Q: What does r2SCAN give for GaNiCo2 [Cmcm, no. 63]?
A: The absolute value of eQV_zz/h at the nickel nucleus is 6.68 MHz, the highest zero-field quadrupole resonance frequency of the Ni nuclei is 3.41 MHz, the zz component of the Ga electric-field-gradient tensor in its principal axis system is -1.02 ×10²¹ V/m², the asymmetry parameter η of the Ga EFG tensor is 1, the absolute value of eQV_zz/h at the gallium nucleus is 4.21 MHz and the highest zero-field quadrupole resonance frequency of the Ga nuclei is 2.43 MHz.

Measurements on CaB2F8 (Pbca) find a refractive index of 1.36 (single crystal, at 589 nm, middle principal value) and a size of the birefringence of 0.002 (single crystal, at 589 nm).
Q: What does r2SCAN shifted to the HSE06 gap give for CaB2F8 [C2/c, no. 15]?
A: The long-wavelength limit of the optical refractive index n∞ is 1.29, the ε_inf is 1.67, the index of refraction at 589 nm is 1.30, the Δn(λ → ∞) is 0.012, the double refraction for 589 nm light is 0.012 and the Abbe coefficient is 140.

Q: What does r2SCAN give for CuAu3 [Pm-3m]?
A: The L* value is 82, the a* is 7, the b* coordinate in CIELAB colour space is 16 and the C* is 18.

Task: estimate the r2SCAN+rVV10 result for Ce2H2BrCl3 [P3m1, no. 156].
Answer: E_hull 0.0 meV/atom, energy of cohesion 4.34 eV atom⁻¹ and volumetric mass density 4.31 g/cm³

Q: What does r2SCAN+U shifted to the HSE06 gap give for MoCr14O24 [P-1, no. 2]?
A: The long-wavelength limit of the optical refractive index n∞ is 2.37, the ε_inf is 5.63, the index of refraction at 589 nm is 2.69, the Δn(λ → ∞) is 0.129, the double refraction for 589 nm light is 0.427 and the direct-transition absorption onset at α = 1 × 10⁴ cm⁻¹ is 2.08 eV.

Task: estimate the r2SCAN result for InZn2Ir4Ti [P4/mmm, no. 123].
Answer: DOS at EF with SOC 0.19 per eV per atom

Task: estimate the r2SCAN+rVV10 result for SbAsS3 [Pnma, no. 62].
Answer: mean Bader charge on antimony atoms 1.28 e, mean Bader charge on arsenic atoms 0.92 e and mean Bader charge on sulfur atoms -0.73 e

Task: estimate the r2SCAN result for IrCrHf2 [Fm-3m, no. 225].
Answer: average Bader volume of Hf 13.4 Å3, average Bader volume of Cr 15.0 Å3 and average Bader volume of Ir 25.7 Å3